Calculated properties

* CsNaLiNiO2 (space group I-4m2): GGA-PBEsol softest optical mode frequency at q = 0 (negative if unstable) -164.5 cm-1
* Sc2Sn2O7 (space group C2/m): rigid-ion Morse (force field) softest optical mode frequency at q = 0 (negative if unstable) 35.31 cm-1
* ZrTaSi (space group I4/mmm): PET-OMAD-S (machine-learned potential) softest optical mode frequency at q = 0 (negative if unstable) 135.6 cm-1
* Fe4Co5 (space group I4/mmm): GGA-PBEsol softest optical mode frequency at q = 0 (negative if unstable) 102.0 cm-1
* AgLiWO₄ (space group I4̄): GGA-PBEsol softest optical mode frequency at q = 0 (negative if unstable) 59.65 cm-1, mean electronic dielectric constant ε_∞ 3.468, static refractive index n(0) averaged over directions 1.862, optical birefringence (extraordinary minus ordinary) 0.121
* MgZrPd₂ (space group P4/mmm): HSE03 softest optical mode frequency at q = 0 (negative if unstable) 88.94 cm-1
* Ga₆AlP₆As (space group R3m): SevenNet-0+D3(BJ) (machine-learned potential) softest optical mode frequency at q = 0 (negative if unstable) 34.43 cm-1
* MgNi₆Ga (space group P4/mmm): MACE-MPA-0 (machine-learned potential) softest optical mode frequency at q = 0 (negative if unstable) 125.7 cm-1
* carbon disulfide (space group P4₂/mnm), at a pressure of 3 GPa: HSE06+D3 softest optical mode frequency at q = 0 (negative if unstable) 73.53 cm-1
* caesium oxide, two-dimensional crystal: CHGNet 0.3.0+D3(BJ) (machine-learned potential) softest optical mode frequency at q = 0 (negative if unstable) 51.52 cm-1
* BaCaPH (space group P63mc): GGA-PBEsol softest optical mode frequency at q = 0 (negative if unstable) 60.35 cm-1
* UNi₄Al (space group F4̄3m), (001) in-plane biaxial strain of +1%: GGA-PBEsol softest optical mode frequency at q = 0 (negative if unstable) -52.19 cm-1